First-principles data

When a neutral Ni vacancy (site 3 of 3) in ZrNi5Al4 (P4/mmm) (40-atom cell, from the pure elements) is calculated with PBEsol, the formation energy is 1.34 eV. When a (10-11) film of Ba2Sr7 (about 10 Å thick ({811} on the underlying cubic axes)) is calculated with PBEsol, the work function φ is 2.50 eV. We ran r²SCAN on NaLiCaMgBr6 (R3) and found that its electron effective mass is 0.35 m₀. We ran WC on the (110) surface plane of RuPtNi2 (P4/mmm) (7.4 Å film) and found that its mean density of states in a window of roughly ±0.2 eV centred on EF is 1.507 states/eV per atom.